Formula & Space group & System & Theory & Remark & Result \\
\hline
(0001) surface of β-Si3N4 with 6.0 OH and 6.0 NH groups per square nanometre & - & reaction N-H* + RuO4 → N-RuO3(OH)*, lateral cell area: 1.50 nm² & r²SCAN+rVV10 & the slab has a lower form & d_TS(H–O) of the bond formed in the reaction 1.02 angstrom; d_TS(Ru–N) of the bond formed in the reaction 2.90 angstrom; N–H separation at the saddle point for the bond that breaks 1.68 angstrom; lower bound on the magnitude of the imaginary vibrational frequency at the transition state 158 cm^-1 \\
the reaction Rh(acac)(CO)2(g) + 1/2 SiH4(g) → Rh(s) + 1/2 SiH3OC(CH3)(CHC(CH3)(O))(g) + 2 CHCOH(g) + 1/2 CO2(g) & - & acac: acetylacetonate & ωB97M(2) with measured sublimation enthalpies & the same calculation in ωB97M-V missed its lab check & reaction enthalpy at 298 K 4.75 eV \\
gas-phase reaction WBr6 + H2 → WHBr5 + HBr & - & - & transition-state theory on ωB97M-V & not checked against measurements & log10 k_eff (s⁻¹) per molecule at 100 Pa co-reactant pressure and 200 °C -5.3; log10 k_eff (s⁻¹) per molecule at 100 Pa co-reactant pressure and 300 °C -3.6; log10 k_eff (s⁻¹) per molecule at 100 Pa co-reactant pressure and 400 °C -2.4 \\
amorphous In-Ga-Zn oxide (In:Ga:Zn = 1:3:2) & - & O atom (bonded to 1 In, 1 Ga and 1 Zn; 2.87 Å from the defect) at an O vacancy holding one H (charge -1; as H on metal; the missing O was bonded to 2 In, 1 Ga and 1 Zn; nearest metals In at 2.0 Å, In at 2.2 Å, Ga at 2.2 Å, Zn at 2.3 Å and Ga at 3.5 Å) & LAK on r²SCAN geometries & such values missed their lab check; a learned potential made the glass; metals trap two of the electrons, and in HSE06 such forms are almost never as stable as charge +1 & oxygen-17 quadrupolar coupling C_Q 4.35 MHz \\
Mn-doped Cu(111) (one substitutional dopant, site 4.1 Å below the surface) & - & - & RPBE on rescaled rev-vdW-DF2 geometries & the same calculation in rev-vdW-DF2 missed its lab check on pure metals & energy of substituting a free manganese atom for copper, with the removed atom going to solid copper -2.96 eV \\
a 4-layer stack of WSe2 in AbA BcB CbC BcB stacking & - & sites lettered from the bottom, anions in capitals & optB86b-vdW & not checked against measurements & average electrostatic potential at the atoms of layer 2 relative to those of layer 1 (layers numbered from the bottom) -40.2 mV; average electrostatic potential at the atoms of layer 3 relative to those of layer 2 (layers numbered from the bottom) -1.0 mV; average electrostatic potential at the atoms of layer 4 relative to those of layer 3 (layers numbered from the bottom) -8.8 mV \\
alpha-quartz SiO2 & P3221 & Sn on Si's site next to interstitial H, charge +1, C1 symmetry, local vibrational mode: the 2nd highest of 2, a bend or wag of H across its bond to O & PBEsol at r²SCAN's lattice & may lie within the host's longitudinal optical band & harmonic frequency ω 1217 cm^-1 \\
indium gallium zinc oxide & #10 & native O interstitial neighboring a Si substitutional on Ga, Ga and Zn ordered in rows, charge -1, C1 symmetry, local vibrational mode: the 3rd highest of 4 & RPBE at r²SCAN's lattice & its lab check passed, but had no case like this & harmonic frequency ω 782 cm^-1 \\
aluminium nitride & - & O substitutional on N neighboring a Li substitutional on Al, ground-state structure at each charge state q & DD-r²SCAN & not checked against measurements & relaxation volume in charge state 0 1.7 Å³; strain derivative of the formation energy in charge state 0 under tensile biaxial strain in the (001) plane -88 meV/%; strain derivative of the defect formation energy for uniaxial stress along [100] (tensile strain positive), charge state 0, minimum over defect orientations -34 meV/%; highest slope of formation energy vs. tensile strain among defect orientations, uniaxial stress along [100], charge 0 -26 meV/% \\
abstraction reaction HfCl4 + H → HfCl3 + HCl in the gas phase & - & - & transition-state theory with Eckart tunneling on r²SCAN-D4//ωB97X-D3(BJ) & not checked against measurements; strong spin-orbit coupling is left out & log₁₀ of the rate coefficient in cm³ molecule⁻¹ s⁻¹ at 100 °C in the high-pressure limit -18.9; log₁₀ of the rate coefficient in cm³ molecule⁻¹ s⁻¹ at 200 °C in the high-pressure limit -16.9; log₁₀ of the rate coefficient in cm³ molecule⁻¹ s⁻¹ at 300 °C in the high-pressure limit -15.6; log₁₀ of the rate coefficient in cm³ molecule⁻¹ s⁻¹ at 400 °C in the high-pressure limit -14.7 \\
dinickel silicide & #62 & interstitial H atom, H at its preferred site, with 5 Ni and 1 Si in its coordination shell & r2SCAN & - & Bader charge on H -0.24 e; V_Bader(H) 2.7 Å³ \\
dipalladium silicide & #189 & freestanding 0.96-nm-diameter nanowire oriented along the [0001] direction, wire stoichiometry Pd12Si6, 18 atoms in the 1D unit cell & PBEsol on rescaled r²SCAN geometries & not checked against measurements & energy per atom relative to the bulk crystal at 0 K 0.723 eV/atom; excess energy per unit nominal surface area at 0 K 1.99 J/m2 \\